DFT results

With r2SCAN, we obtain for rock-salt TaC an electronic density of states near the Fermi level (within about 0.2 eV) of 0.298 states/eV per atom and an average band velocity magnitude at EF of 10.12 10⁵ m/s.

With PBE, we obtain for HfN (P6₃/mmc, No. 194) ((0001) biaxial strain, ε∥ = -3%) an electronic density of states near the Fermi level (within about 0.4 eV) of 0.273 states/eV per atom.

Calculations on the neutral nitrogen vacancy (site 5 of 8) in ordered Ge₀.₅Si₂.₅N₄ (Pm, No. 6) (periodic cell with 28 atoms) with PBEsol (remark: doubtful) yield a total magnetic moment per cell of 0.500 Bohr magnetons and a highest spin moment of any atom of 0.076 Bohr magnetons.

With PBEsol, we obtain for a (112̄0)-oriented ordered In₀.₂₅Ga₀.₇₅As₀.₅Sb₀.₅ surface (P3m1, No. 156) (8.6 Å slab) (remark: doubtful: it includes the strain energy of another functional's geometry) a surface energy γ of 0.42 J m⁻².

With r2SCAN+D3(BJ)-ATM, we obtain for a vanadium-on-tungsten substitution (site 2 of 2) in ordered W₀.₅Mo₀.₅S₁.₇₅Se₀.₂₅ (Cm, No. 8) (1/4 substitution) (remark: doubtful: it includes the strain energy of another functional's geometry) an energy of substitution of -0.23 eV.

Calculations on LiInF₄ (Pbcn, No. 60) with PBEsol+D3 (remark: doubtful: it includes the strain energy of another functional's geometry) yield an E_form of -2.75 eV atom⁻¹.

Calculations on a (001)-cut slab of MoGe₂ (thickness t ≈ 12 Å) with r2SCAN yield a workfunction of 4.54 eV.

Calculations on a (0 1 0)-oriented InGaS₃ surface (Cc, No. 9) (13.3 Å slab) with PBEsol yield an E_vac − E_CBM of 4.47 eV.

Calculations on ordered Hf₀.₅Zr₀.₅O₂ (P2₁/m, No. 11) with PBE yield a calculated lowest direct bandgap of 4.370 eV.

Calculations on a (112̄0)-oriented ordered Hf₀.₅Zr₀.₅N surface (P6̄m2, No. 187) (7.9 Å slab) with PBE yield a surface energy γ of 2.45 J m⁻².

With PBE, we obtain for a manganese-on-copper substitution (site 2 of 2) in kesterite Cu₂ZnSnS₄ (biaxial ε∥ = -0.8% on (001), 12.5% Mn) (remark: doubtful: the moment doesn't fit the electron count, so bands are partly filled on this k-mesh) a total magnetic moment per cell of 4.414 Bohr magnetons and a highest spin moment of any atom of 4.158 Bohr magnetons.

Calculations on Bi₂O₂Se (I4/mmm, No. 139) with PBE0 yield a calculated Eg of 1.74 eV.